Within r²SCAN, monoclinic Sr3InGa3 [No. 12] is found to have a K0 of 37 GPa.
tetragonal TiVAl2 [No. 139] was studied in r²SCAN, where its K0 equals 115 GPa.
CrMo2Se4S2 [Pc] was studied in r2SCAN+rVV10, where its K0 equals 49 GPa.
Within r²SCAN, orthorhombic MnPd6Cu5 [No. 65] is found to have a K0 of 167 GPa.
Within r²SCAN, laurionite-type Ba(OH)Cl is found to have a K0 of 42 GPa.
Within r2SCAN+rVV10, monoclinic LaPdScTe3 [No. 11] is found to have a K0 of 56 GPa.
Within r2SCAN+rVV10, trigonal Sn3As2Se6 [No. 147] is found to have a K0 of 35 GPa.
Within r²SCAN, rhombohedral V5Ga2C3 [No. 166] is found to have a K0 of 204 GPa.
tetragonal V4GaGe [No. 123] was studied in r²SCAN, where its K0 equals 132 GPa.
triclinic NaCaP3O9 [No. 2] was studied in r²SCAN, where its K0 equals 60 GPa.
monoclinic MgSb4Se7 [No. 12] was studied in r2SCAN+rVV10, where its K0 equals 32 GPa.
Ca2AlF8 [C2/m] was studied in r²SCAN, where its K0 equals 73 GPa.